Q: What does r²SCAN give for the (11-20) surface of SnSi3C4 (space group P3m1) (8.0 Å film) (remark: doubtful: it includes the strain energy of another functional's geometry)?
A: The surface energy γ is 2.2 J m⁻².

Task: estimate the HSE06@PBE result for ordered Al0.25Ga0.75N (space group #215).
Answer: calculated band gap 3.7 eV
Measurements on Al0.25Ga0.75N (alloy, amorphous) find an optical gap of 4.1 eV (film, from transmission cutoff near 300 nm, UV-visible transmission).

Q: What does optB88-vdW give for Ta2NbC3 (space group #12) (remark: doubtful: it includes the strain energy of another functional's geometry)?
A: The formation enthalpy is -0.7 eV atom⁻¹.

Q: What does GGA-PBEsol give for a (001)-oriented surface of cupric sulfide (space group #63) (21.1 Å thick film)?
A: The work function Φ is 3.8 eV.